First-principles data

Compound	Case	Theory	Remark	Quadrupole coupling C_Q of ¹⁷O [MHz]	Field-gradient asymmetry η
amorphous InGaZnO4 of low density (5.24 g/cm³)	O atom (bonded to 1 In, 1 Ga and 1 Zn; 3.20 Å from the defect) at interstitial H (charge -1; as H on metal; nearest metals Ga at 1.6 Å, In at 2.7 Å, Ga at 2.7 Å, Ga at 2.9 Å and Zn at 2.9 Å)	DFT-r2SCAN	such values missed their lab check; a learned potential made the glass; usually not the lowest form at this charge	5.58	0.46